According to PBEsol, a neutral vacancy on the carbon sublattice (site 5 of 5) in C2NbTa (P-1, no. 2) (32 atoms per supercell, pure elements as reference) has an E_form of 0.30 eV. At the r2SCAN level, FeMo2NiTi12 (Cmmm, no. 65) shows a DOS within ~0.4 eV of EF of 1.275 states/eV per atom and an energy of mixing ΔE_mix (reference states: Ti6MoFe and Ti6MoNi, both in space group I4/mmm) of -5.420 meV/atom.